hexagonal Au<sub>2</sub>Sb in P6<sub>3</sub>/mmc, hexagonal, (11-20) slab, t<sub>film</sub> = 4.2 Å | PBEsol (remark: doubtful) | N(E) within ~0.2 eV of E<sub>F</sub> 0.704 states/eV per atom
orthorhombic Pb<sub>2</sub>SiGe<sub>7</sub> in Imm2, orthorhombic | PET-OMAD-S (machine-learned potential) | V/N 26 Å³ per atom
Zr<sub>3</sub>AlC<sub>2</sub> MAX phase | HSE12s | N(E) within ~0.4 eV of E<sub>F</sub> 0.230 states/eV per atom
orthorhombic CrSeI in Pmmn, orthorhombic | r2SCAN | magnetization M 1.0 μ_B/atom
orthorhombic In<sub>2</sub>SeS in Imm2, orthorhombic, neutral H<sub>i</sub>, 32 atoms/cell | HSE06+D3(BJ) | calculated widest DOS gap near the Fermi level E<sub>F</sub> 1.242 eV | calculated electronic gap between occupied and empty levels 0.000 eV
tetragonal YbNi<sub>2</sub>P<sub>2</sub> in I4/mmm, tetragonal, (100) slab, t<sub>film</sub> = 9.6 Å | r2SCAN | mean NN distance 2.345 Å | z<sub>max</sub> − z<sub>min</sub> of the slab's atomic positions 7.855 Å | shortest interatomic distance 2.170 Å
Nb5WCN5 in Cm, neutral Nb vacancy (site 1 of 5), 36-atom cell | HSE06 | N(E) within ~0.4 eV of E<sub>F</sub> 0.165 states/eV per atom
monoclinic Fe<sub>5</sub>Pd<sub>7</sub> in C2/m, monoclinic | PBEsol | E<sub>form</sub> 0.0 eV atom⁻¹
HfAuAl in P-6m2, neutral Au-on-Hf antisite, 36-atom cell, from the pure elements | LDA (remark: doubtful: it includes the strain energy of another functional's geometry) | formation energy 1.3 eV
α-B in R-3m, rhombohedral, (10-11) slab, t<sub>film</sub> = 4.0 Å | HSE06 | E<sub>vac</sub> − E<sub>VBM</sub> 5.4 eV
tetragonal Li<sub>2</sub>SrSiO<sub>4</sub> in I-42m, tetragonal, neutral v<sub>Si</sub>, 32 atoms/cell | PBEsol | net magnetic moment of the simulation cell (spin only) 4.001 Bohr magnetons | highest spin moment of any atom 0.667 Bohr magnetons
LuSbI6 in C2, sheet, 1 layer | HSE06+D3 | E<sub>vac</sub> − E<sub>VBM</sub> 6.7 eV
monoclinic WP<sub>2</sub> in C2/m, monoclinic, Rh<sub>W</sub>, 1 in every 12 substituted | PET-OMat-S (machine-learned potential) | ΔE<sub>sub</sub> 0.6 eV
TiNb2Ga4 in I4/mmm, (101) surface, 12.6 Å film | PBEsol | surface energy 1.8 J m⁻²
monoclinic In<sub>3</sub>Ga<sub>3</sub>B<sub>2</sub>As<sub>8</sub> in Pm, monoclinic, Zn<sub>In</sub> (site 1 of 3), 1 in every 6 substituted | r2SCAN+D3(BJ)-ATM | ΔE<sub>sub</sub> 0.1 eV
hexagonal Hf<sub>5</sub>In<sub>3</sub> in P6<sub>3</sub>/mcm, hexagonal, Zr<sub>Hf</sub> (8-fold site), 1 in every 20 substituted | r2SCAN+SOC (remark: doubtful: it includes the strain energy of another functional's geometry) | ΔE<sub>sub</sub> -0.2 eV